Calculated properties

compound; symmetry; case; method; remark; result
hafnon (HfSiO4); -; missing Hf atom, charge -1, spin 1/2, about C1 symmetry, nucleus: Hf with 8 O at 1.97 to 2.36 Å, 2.36 Å from the atom with the most spin; r²SCAN on HSE06 geometries; this charge is never the stable one; ∫(ρ↑ − ρ↓) dV over the atom's Voronoi cell -0.009 electrons
β-Si3N4(0001) (6.0 NH2/nm², 6.0 NH/nm²); -; "N atom (in C4H14HfN3; bonded to 2 C and Hf; one of 2 alike) of the adsorbed product of the step N-Hf(NMe2)3* + NH3 → N-Hf(NH2)(NMe2)2* + HNMe2 (earlier: Hf(NMe2)4 binds at N-H and loses NMe2 as HNMe2), adsorbed at an areal density of 0.67/nm²"; PBEsol ΔSCF on r²SCAN+rVV10 geometries; "its lab check passed, but had no case like this; the product may have lower forms"; "N 1s core ionization energy (relative to the vacuum level of the surface with no adsorbate, calibrated using one experimental peak) 401.35 eV; N 1s binding energy shift relative to the substrate peak 0.80 eV"
α-cristobalite SiO2(101) with 4.9 single silanols per nm²; -; "reaction O-SiMe3* + AlCl3 → O-AlCl2* + SiMe3Cl (inhibitor's displacement; following O-H* + SiMe3(NMe2) → O-SiMe3* + HNMe2; the grafted Si is bonded to one O of the surface), 1.63 nm² cell"; ωB97M-V//r²SCAN+rVV10 with a CCSD(T) cluster correction; "not checked against measurements; other bonds change too"; "E(separated products) − E(separated reactants) -0.81 eV; E(adsorbed products) − E(separated reactants), before desorption -1.40 eV; energy required to desorb the gaseous product 0.59 eV"
amorphous Al2O3 surface bearing 7.2 OH groups per nm²; -; "reaction O-H* + GaMe3 → O-GaMe2* + CH4 (GaMe3 = trimethylgallium) at a full inhibitor layer of (dimethylamino)trimethylsilane (bound by SiMe3(NMe2) + H* → SiC3H9* + C2H7N; 2.7 per nm²), in-plane cell area 1.11 nm²"; rev-vdW-DF2//r²SCAN+rVV10; "not checked against measurements; one patch of a glass that a learned potential made; the slab has a lower form"; "transition-state energy relative to the separated reactants 0.47 eV; activation energy from the adsorbed state 1.01 eV; transition-state energy difference between the inhibited and uninhibited surfaces (inhibited − uninhibited, each at its best site) 1.14 eV; reaction energy before product desorption, relative to the separated reactants -1.27 eV; E(separated products) − E(separated reactants) -1.14 eV"
gas-phase electron-impact dissociative ionization GeClBr + e⁻ → Cl⁺ + GeBr + 2e⁻; -; -; ωB97M-V//ωB97X-D3(BJ); not checked against measurements; thermochemical threshold Eth(0 K) 17.01 eV
a-Ga-Zn-O (cation ratio Ga:Zn = 5:1); -; "O atom (neighbours Ga at 1.84 Å (which has 4 O), Ga at 1.86 Å (3 O), Zn at 1.94 Å (4 O); 3.36 Å from the defect) at an O vacancy holding one H (charge 0; as H on metal; the missing O was bonded to 3 Ga; nearest metals Ga at 1.7 Å, Ga at 2.2 Å, Ga at 2.3 Å, Zn at 3.2 Å and Ga at 3.5 Å)"; HSE06 on r²SCAN geometries; "a learned potential made the glass; this form is never the stable one in HSE06"; "s-orbital spin population in the atom's PAW sphere 0.008 electrons; atomic p spin population (PAW sphere) 0.048 electrons"
gaseous Hf(SiH3)4⁻; -; doublet, anion of: tetrakis(silyl)hafnium; ωB97X-D3(BJ); -; zero-point energy correction 2.528 eV
bimolecular gas-phase exchange TaBr5 + Zn(C2H5)2 → Ta(C2H5)Br4 + Zn(C2H5)Br; -; -; CCSD(T)//ωB97X-D3(BJ); not checked against measurements; reaction enthalpy ΔHr (298 K) -56.5 kJ mol⁻¹
Cl-doped Σ3 (111)[1-10] coherent twin grain boundary of fcc Ir; -; occupying Ir lattice sites, 1.3 solutes per nm²; r²SCAN + Landauer transport; "this method missed its lab check on pure metals' clean boundaries; may not be converged"; "ΔγGB (specific resistance change from the clean GB) 0.102 fΩ m²; specific resistance 0.200 fΩ m²; mean electron reflection probability 27.4 %; area-normalized Landauer conductance 1.373 ×10¹⁵ S/m²"
near-surface H out-diffusion in tetragonal WSi2(112) (Si-terminated); -; absorbed H (up to 2.15 Å deep) to adsorbed, each in its lowest-energy site, 1.2 atoms/nm², over-barrier hopping only; RPBE + harmonic transition-state theory on rescaled rev-vdW-DF2 geometries and vibrations; not checked against measurements; "log10 of the rate coefficient in 1/s at 200 °C 7.8; log10 of the rate coefficient in 1/s at 300 °C 8.8; log10 of the rate coefficient in 1/s at 400 °C 9.5"
H2/Cu(111), clean surface; -; molecular adsorption, coverage 1.14 nm⁻²; rev-vdW-DF2; "the same calculation in r2SCAN+rVV10 missed its lab check; at best metastable, as a reacted form is lower in r2SCAN+rVV10"; energy of adsorption, negative when adsorption is favorable -0.04 eV
Ti at the (11-21)[1-100] symmetric tilt grain boundary in hcp Ru; -; substituting for Ru 1.9 Å from the boundary plane, one solute atom per 0.84 nm²; r2SCAN; this method missed its lab check; energy change on moving the solute from a substitutional site in bulk Ru to the segregation site -0.25 eV
aqueous [TeO2(HO2)(OH)3]²⁻; -; "octahedral, singlet, ligand bound by 1 O, protonated at O; ligand, in any protonation state: peroxide"; B3LYP-D4/C-PCM with no outer waters; -; highest ν_harm 3755 cm-1
cubic Nb2F5; No. 229; -; rev-vdW-DF2; "not checked against measurements; has imaginary modes; open d shells are described poorly without a U"; ΔfH at T = 298 K, harmonic, referenced to Nb(s) + F2(g) at p(F2) = 1 bar -2.831 eV/atom
orthorhombic GeSe; -; interstitial Cr; DD-RSH-CAM; "a lower state may be missing; a further charge may be stable; this method missed its lab check"; "highest thermodynamically stable charge state 2 e; lowest charge state that is stable 0.00 e"
Sb-substituted wurtzite AlN (16.7% cation-site substitution); -; zero external stress, random alloy modelled by one Al40Sb8N48 SQS; HSE06; not checked against measurements; "a lattice parameter 3.186 Å; c-axis lattice constant 5.122 Å"
gaseous Sn(NEtMe); -; name: (ethylmethylamido)tin; binary-encounter-Bethe (BEB) theory on Hartree-Fock orbitals with an ωB97M-V threshold; not checked against measurements; "total ionization cross section at an incident electron energy of 8 eV 0.662 Å²; total ionization cross section at an incident electron energy of 10 eV 1.45 Å²; total ionization cross section at an incident electron energy of 12 eV 2.50 Å²; total ionization cross section at an incident electron energy of 15 eV 4.11 Å²; total ionization cross section at an incident electron energy of 20 eV 7.31 Å²; total ionization cross section at an incident electron energy of 30 eV 11.6 Å²"
the gas-phase dissociative ionization e⁻ + CrBr3 → CrBr2⁺ + Br + 2 e⁻; -; -; r²SCAN-D4//ωB97X-D3(BJ); not checked against measurements; thermochemical threshold Eth(0 K) 11.69 eV
hydrolysis of the Si–N bond in the silicon nitride cluster model SiF3-NH2 by water in aqueous solution; -; associative pathway in pure water, 3 extra explicit H2O; LC-ωPBE-D3(BJ)/SMD//B3LYP-D4; "this method missed its lab check; the change with temperature is unreliable; ωB97M-V's Si-N barriers are far below those from measured etch rates"; "log10 k (Eyring, per bond, k in s⁻¹, 80 °C, pure water) 6.6; log10 k (Eyring, per bond, k in s⁻¹, 160 °C, pure water) 8.0"
CCHCHCHC(ads) on O-precovered Mo(110) with an O areal density of 10.7 × 10^14 cm⁻²; -; slab cell with a surface area of 1.12 nm²; r²SCAN+rVV10//rev-vdW-DF2; "the same calculation in rev-vdW-DF2 missed its lab check on clean surfaces; the layer rearranges into a higher form than its reference, and a lower one may exist; the layer has a lower arrangement that the search missed"; "E_f (vs. CH4(g), H2(g)) 5.27 eV; shift in adsorption energy vs. the clean surface (positive if weaker) 1.10 eV"
Br_Si in IrSi(011) (Si termination, depth 4.5 Å); -; b < a < c setting; rev-vdW-DF2; a whole plane shifted sideways, so it may depend on the slab's size; "Br height above the topmost atoms of the clean surface -4.40 Å; off-site relaxation distance of bromine 0.36 Å; r(Br–nearest Ir) 2.55 Å; r(Br–nearest Si) 3.00 Å; AIM atomic charge q_Br -0.10 e; maximal displacement magnitude among host atoms 0.58 Å"
the gas-phase dissociative ionization e⁻ + SbH2(iPr) → SbH2 + iPr⁺ + 2 e⁻; -; -; B2GP-PLYP-D3(BJ)//ωB97X-D3(BJ); not checked against measurements; thermochemical threshold Eth(0 K) 9.42 eV
gaseous SiCl3(StBu); -; name: (tert-butanethiolato)trichlorosilane; binary-encounter-Bethe (BEB) theory on Hartree-Fock orbitals with an ωB97M-V threshold; not checked against measurements; "total ionization cross section at an incident electron energy of 70 eV 24.8 Å²; total ionization cross section at an incident electron energy of 100 eV 24.0 Å²; total ionization cross section at an incident electron energy of 200 eV 18.7 Å²; total ionization cross section at an incident electron energy of 500 eV 10.8 Å²; total ionization cross section at an incident electron energy of 1000 eV 6.47 Å²"
a-In-Ga-O (cation ratio In:Ga = 1:1); -; O atom (bonded to 3 In and 1 Ga at 1.95 to 2.39 Å), quenched, defect-free, sample ID 2; r2SCAN; "such values missed their lab check; a learned potential made the glass"; "C_Q(¹⁷O) 3.00 MHz; ηQ 0.85"
the gas-phase reaction Hf(OMe)4(NH3) → Hf(OMe)4 + NH3; -; -; a collision-limit estimate on PBE0-D3(BJ); not checked against measurements; "upper limit of log10 k∞ (k∞ in s⁻¹) at 200 °C 10.3; upper limit of log10 k∞ (k∞ in s⁻¹) at 300 °C 11.3; upper limit of log10 k∞ (k∞ in s⁻¹) at 400 °C 12.0"
rutile-phase TiO2 with 1 substitutional Ge on the Ti sublattice per 8-formula-unit supercell; -; monoclinic Cm structure, (110) film constrained to the RuO2 lattice, directions refer to the ideal rutile cell, taking a ≤ b; PBEsol; "the same calculation in PBEsol on the r2SCAN+rVV10 structure missed its lab check; for one orientation of the dopants"; "high-frequency dielectric constant along a 6.97; relative permittivity at optical frequencies for E ∥ b 6.97; high-frequency dielectric constant along c 7.98"
pseudomorphic Os film on the bare TaC(100) surface; -; 2 atomic layers thick; r²SCAN+rVV10; -; "work function (WF) 5.11 eV; d_min between first-ML atoms and substrate C 2.02 Å; Bader charge per atom in the first layer -0.03 e; abs(μ_spin) per atom (Hirshfeld, top layer) 0.96 μB; first moment of the top layer's d-projected DOS relative to EF -1.47 eV"
single Pb atom on free-standing monolayer 1H-TaS2 with a single Ta vacancy; -; adsorption site, 47-atom periodic sheet; rev-vdW-DF2; -; E_vac − EF on the atom's side 5.54 eV
Al on the Ga site near the a-SiO2/a-InGaZnO4 heterointerface (interface model 2); -; in the amorphous InGaZnO4, 6.4 Å away from interface 1; HSE06; "one site in one model; shallow levels aren't counted"; most stable charge state over the full EF range of the a-InGaZnO4 bandgap 0.00 e
gaseous SiHClBr2⁺; -; doublet, cation of: dibromochlorosilane; ωB97X-D3(BJ); -; "Hirshfeld spin density on Cl 0.00; Hirshfeld spin population on each Br atom 0.50"
low-density amorphous InGaZnO4 (5.24 g/cm³); -; "Zn atom (neighbours O at 1.91, 1.96, 2.01 and 2.08 Å; nearest metal Zn at 3.11 Å), quenched, defect-free, sample ID 4"; LAK ΔSCF on r²SCAN geometries; "not checked against measurements; a learned potential made the glass"; ΔEB(Zn 2p) with respect to the pristine-film Zn average -0.46 eV
borophosphosilicate glass (BPSG) with 3 B and 2 P atoms per 14 Si atoms (Si28B6P4O75 cell); -; one Kr atom, diffusion bottleneck of a single cell, in an Si5P2O7 ring, centered 0.89 Å from the closest atom of the guest-free glass, closest contact d(Kr–O) = 2.79 Å; r²SCAN+rVV10; "not checked against measurements; the glass is a bond-switching model; bonds of the glass change; counted from a lower form of the glass"; "permeation energy barrier ΔE_perm (top of the easiest pathway through the glass, with the free gas as zero) 1.10 eV; migration energy Em (deepest site to the peak of the lowest-barrier path across the glass) 1.33 eV; permeation-barrier zero-point correction ΔE_ZPE 0.02 eV"